Q: What does r²SCAN on r²SCAN+rVV10 geometries give for a polar o-phase (Pca21) Hf0.5Zr0.5O2 (101) film with 8 layers of metal ions and vacuum on both sides (polar axis c, Hf and Zr in alternate planes, at -3% biaxial strain, bare, faces named by its polarization as cut) (remark: not checked against measurements; the film left that phase as it relaxed, and what it became depends on the search)?
A: The slab excess energy over the equally strained bulk, divided by the combined area of both faces is 1.770 J/m², the energy relative to the unstrained bulk monoclinic (P21/c) phase is 623.4 meV per cation and the vacuum level on the side the polarization points toward minus that on the opposite side is -0.18 eV.

Q: What does one-shot HSE06 on r²SCAN+rVV10 orbitals and geometries give for a free-standing (011) film of 8 cation layers cut from polar orthorhombic (Pca21) HfO2 (polar axis c, with 1 × (3 O replaced by 2 N) on each face per 37 Å² cell) (remark: not checked against measurements; includes the effect of the field from its faces' net charge)?
A: The area-normalized excess energy ΔE/2A (average of both faces, relative to the crystal and free NH3 and H2O at 0 K) is 3.397 J/m² and the E − E_ref (ref.: bulk monoclinic P21/c with isolated NH3 and H2O at 0 K) is 1056.1 meV per cation.

Q: What does LDA on r²SCAN+rVV10 geometries give for a polar o-phase (Pca21) ZrO2 (111) film with 5 layers of metal ions and vacuum on both sides (c as the polar axis, uptake of 4 H2O per surface in a 46 Å² cell) (remark: not checked against measurements; includes the effect of the field from its faces' net charge)?
A: The slab energy in excess of the bulk crystal and free H2O at 0 K, divided by the total area of both surfaces is -0.596 J/m² and the energy with respect to the bulk monoclinic (P21/c) phase and isolated H2O at 0 K is -130.1 meV per cation.